Calculated properties

[DFT (PBEsol)] PbCu2O3 in Cmmm: min. optical phonon freq. at Γ (imag. as negative) = -120.0 cm^-1
[DFT (r2SCAN)] monoclinic SiSe2O6 in #14: E_form = -1.46 eV per atom
[DFT (r2SCAN)] ilmenite SnCdO3, biaxially strained by -1.2% in the (10-10) plane: εs = 11.3
[SevenNet-l3i5+D3(BJ) (machine-learned potential)] monoclinic In2K2As2O in #12: E_form = -0.73 eV per atom
[MVS] monoclinic Bi6La3SbAs2 in #12: electronic density of states near the Fermi level (within about 0.4 eV) = 0.541 states/eV per atom
[rVV10] Ge2RuNbO6 in R3: calculated energy band gap = 0.00 eV
[hybrid DFT (HSE06)] monoclinic Zn2LaGe2 in #12: electronic density of states near the Fermi level (within about 0.2 eV) = 0.311 states/eV per atom
[vdW-DF-cx] Mg2C in Fm-3m (remark: without LO-TO splitting): highest-frequency Γ mode without LO–TO splitting = 399 cm^-1
[r2SCAN+rVV10] α-Ti3C2Al: volume per atom = 12.6 Å^3/atom
[DFT (PBEsol)] tetragonal Au4Pd4Ge in #139: min. optical phonon freq. at Γ (imag. as negative) = 70.75 cm^-1
[DFT (r2SCAN)] cubic ZnAuLaCa in #216: electronic density of states near the Fermi level (within about 0.2 eV) = 0.670 states/eV per atom, average electron speed at the Fermi level = 4.522 10⁵ m/s, polarization-averaged intraband plasma energy = 4.028 eV, directionally averaged resistivity–mean free path product = 16.27 10⁻¹⁶ Ω m²
[DFT (r2SCAN)] tetragonal Ni2VSi2 in #139: ρ = 6.086 g/cm³, mean NN distance = 2.332 Å, a-axis lattice constant = 3.466 Å, unit-cell parameter c = 10.20 Å, ⟨d⟩ from the V site to its 16 NNs = 2.891 Å
[SevenNet-l3i5 (machine-learned potential)] orthorhombic RhMoW6 in #65: E_form = 0.01 eV per atom
[DFT (PBEsol)] tetragonal Zn3MnTe4 in #111, biaxially strained by +1.6% in the (110) plane: volume per atom = 28.8 Å^3/atom
[r2SCAN+D3(BJ)] monoclinic Pt2TiS2Se4 in #8: electron effective mass m* = 0.56 m_e
[DFT (r2SCAN)] SrH2 in Pnma, on the lattice of CaH2: mean NN distance = 2.305 Å, ⟨d⟩ from the Sr site to its 9 NNs = 2.401 Å
[r2SCAN+SOC] cubic WN in #221: electronic density of states near the Fermi level (within about 0.2 eV) = 0.279 states/eV per atom
[DFT (LDA)] PtGe2 in Pnnm: E_form = -0.39 eV per atom
[DFT (r2SCAN)] tetragonal InTi2NbB in #123: e-ph resistivity at 300 K (I ∥ ab) = 93.18 micro-ohm cm, c-axis resistivity due to electron-phonon scattering at 300 K = 68.64 micro-ohm cm, electron-phonon coupling parameter = 0.606, average distance an electron travels between collisions at 300 K = 2.119 nm
[hybrid DFT (HSE06)] KSr2Ca3 in P4/mmm: calculated energy band gap = 0.00 eV
[RPA@PBEsol] tetragonal MnCoCaGe2 in #119 (remark: doubtful: it includes the strain energy of another functional's geometry): E_form = -0.40 eV per atom
[DD-RSH-CAM] orthorhombic LiKO in #64, +1.5% shear deformation between [100] and [010]: calculated lowest direct band-gap energy E_dir = 6.240 eV
[DFT (PBEsol)] CsRb5Au2Br4 in C2/m, -1.5% biaxial strain in the (001) plane, other dimensions held: strain energy per atom = 1.638 meV atom⁻¹, mean in-plane stress σ∥ (positive = tensile) = -0.438 GPa
[DFT (PBEsol)] SrBiBO4 in C2/m, on the lattice of BaBiBO4: average ε∞ = 4.050, isotropically averaged refractive index n(λ → ∞) = 2.013